ZrCuSiAs (P4/nmm), Ta substituting for Zr, 1 in 8
functional: WC
remark: doubtful: it includes the strain energy of another functional's geometry
substitution energy: 1.64 eV

TaSiC2 (R3m), (11-20) surface, 9.6 Å film
functional: DFT-PBEsol
remark: doubtful: it includes the strain energy of another functional's geometry
γ_surf: 2.03 J/m²

InN (#216), (110)-oriented surface, 8.8 Å slab
functional: DFT-HSE06
calculated bandgap energy: 1.19 eV
expt.: bulk InN (zincblende, F-43m): band gap 0.61 eV (direct)

RuNiSi2 (#4)
functional: SevenNet-l3i5 (machine-learned potential)
compression modulus: 214 GPa

ordered Hf0.75Zr0.25O2 (#121), neutral interstitial H, supercell size: 24 atoms
functional: DFT-PBE
calculated maximum gap around the Fermi energy: 3.813 eV
calculated HOMO-LUMO energy gap ΔE_HL: 0.000 eV

W2Mo2Se7Te (#156), neutral vacant W site (site 2 of 2), supercell size: 36 atoms
functional: PBE+D3(BJ)
mean radial shift ⟨Δr⟩ of the defect's first neighbours (negative if inward): -0.013 Å
max. displacement of host atoms: 0.054 Å

TaNb2N3 (P-6m2), (11-20) surface, 8.8 Å film
functional: DFT-r2SCAN
mean density of states in a window of roughly ±0.2 eV centred on E_F: 0.513 states/eV per atom

beta-brass (CuZn) (#221)
functional: DFT-PBEsol
length of lattice vector a: 2.914 Å
theoretical density: 8.650 g cm⁻³
mean NN distance: 2.524 Å
minimum nearest-neighbour distance: 2.524 Å
expt.: a = 2.94 Å (β-brass, CsCl type, 298 K), density 8.32 g/cm³ (zhanghengite, calculated from X-ray cell)

NiTiCl6 (#146), atomically thin sheet, number of layers: 2
functional: PBE+D3(BJ)
EA: 5.62 eV

Ge2Si2N4SO (#8)
functional: PBEsol+D3
effective mass of electrons: 0.50 mₑ

NbWS4, atomically thin sheet
functional: DFT-r2SCAN
mean density of states in a window of roughly ±0.4 eV centred on E_F: 0.410 states/eV per atom

Nb2C (#164), (11-20)-oriented surface, 6.2 Å slab
functional: PET-OMat-S (machine-learned potential)
γ_surf: 2.89 J/m²